amorphous InGaZnO4 (cooled at 3 K/ps), O atom (bonded to 3 In and 1 Zn; 3.01 Å from the defect) at an O vacancy (charge +2; the missing O was bonded to 3 In; nearest metals In at 2.3 Å, In at 2.6 Å, In at 2.7 Å, Ga at 2.8 Å and Ga at 3.1 Å) by r²SCAN (remark: such values missed their lab check; a learned potential made the glass) => ¹⁷O quadrupole coupling C_Q (eQV_zz/h) -2.86 MHz, quadrupolar asymmetry 0.56